Simulation summary

Boltzmann equation in r²SCAN, with Mg's mass set to 58.7 gives Mg₂GeO₄ (space group Fd3̄m) (temperature: 300, mass of: Mg, mass: 58.7) an average lattice thermal conductivity at room temperature (BTE, r2SCAN) with the atomic mass of one element changed of 29.61 W/m·K, a maximum directional κ_L at room temperature from the r2SCAN phonon Boltzmann transport equation with one element's mass modified of 29.61 W/m·K, a minimum over directions of the lattice thermal conductivity κ_l at room temperature from r2SCAN Boltzmann transport with mass substitution on one element of 29.61 W/m·K, a κ_L,max/κ_L,min at room temperature (r²SCAN, BTE, mass of one element modified) of 1.00, a mean phonon thermal conductivity of the isotopically pure crystal at room temperature from the Boltzmann transport equation in r2SCAN, with the mass of one element altered of 30.75 W/m·K and an average phonon linewidth-to-frequency ratio at room temperature from the r2SCAN Boltzmann transport equation with the mass of one element modified of 1.13 %.
Boltzmann equation in r²SCAN, with N's mass set to 3.5 gives ZnGeN₂ (space group I4̄2d) (temperature: 300, mass of: N, mass: 3.5) an average lattice thermal conductivity at room temperature (BTE, r2SCAN) with the atomic mass of one element changed of 79.65 W/m·K, a maximum directional κ_L at room temperature from the r2SCAN phonon Boltzmann transport equation with one element's mass modified of 88.09 W/m·K, a minimum over directions of the lattice thermal conductivity κ_l at room temperature from r2SCAN Boltzmann transport with mass substitution on one element of 75.42 W/m·K, a κ_L,max/κ_L,min at room temperature (r²SCAN, BTE, mass of one element modified) of 1.17, a mean phonon thermal conductivity of the isotopically pure crystal at room temperature from the Boltzmann transport equation in r2SCAN, with the mass of one element altered of 95.96 W/m·K and an average phonon linewidth-to-frequency ratio at room temperature from the r2SCAN Boltzmann transport equation with the mass of one element modified of 0.35 %.
Boltzmann equation in r²SCAN, with Ge's mass set to 118.7 gives ordered Sn₀.₅Ge₀.₅O₂ (space group Cmmm) (temperature: 300, grain: 20, mass of: Ge, mass: 118.7) an average lattice thermal conductivity at room temperature (BTE, r2SCAN) with the atomic mass of one element changed of 31.28 W/m·K, a maximum directional κ_L at room temperature from the r2SCAN phonon Boltzmann transport equation with one element's mass modified of 35.72 W/m·K, a minimum over directions of the lattice thermal conductivity κ_l at room temperature from r2SCAN Boltzmann transport with mass substitution on one element of 26.85 W/m·K, a κ_L,max/κ_L,min at room temperature (r²SCAN, BTE, mass of one element modified) of 1.33, a mean phonon thermal conductivity of the isotopically pure crystal at room temperature from the Boltzmann transport equation in r2SCAN, with the mass of one element altered of 32.67 W/m·K and an average phonon linewidth-to-frequency ratio at room temperature from the r2SCAN Boltzmann transport equation with the mass of one element modified of 1.13 %.
Boltzmann equation in r²SCAN+rVV10, with Hg's mass set to 112.4 gives Sr₂HgAs₂ (space group Cmc2₁) (temperature: 300, mass of: Hg, mass: 112.4) an average lattice thermal conductivity at room temperature (BTE, r2SCAN) with the atomic mass of one element changed of 1.38 W/m·K, a maximum directional κ_L at room temperature from the r2SCAN phonon Boltzmann transport equation with one element's mass modified of 1.84 W/m·K, a minimum over directions of the lattice thermal conductivity κ_l at room temperature from r2SCAN Boltzmann transport with mass substitution on one element of 1.00 W/m·K, a κ_L,max/κ_L,min at room temperature (r²SCAN, BTE, mass of one element modified) of 1.84, a mean phonon thermal conductivity of the isotopically pure crystal at room temperature from the Boltzmann transport equation in r2SCAN, with the mass of one element altered of 1.38 W/m·K and an average phonon linewidth-to-frequency ratio at room temperature from the r2SCAN Boltzmann transport equation with the mass of one element modified of 2.76 %.